Calculated properties

Within rev-vdW-DF2, aluminum with 3 N(CH₃)₂ ligands on the Al/Ni-terminated NiAl(110) surface is found to have a shortest adsorbate-to-substrate Al–Ni bond distance of 2.39 Å, a shortest Al(adsorbate)–Al(surface) bond length of 2.93 Å, a shortest adsorbate-to-substrate N–Al bond distance of 2.05 Å, a r_max(Al–N), adsorbate-internal bonds of 2.00 Å and a r_max(C–N), adsorbate-internal bonds of 1.49 Å.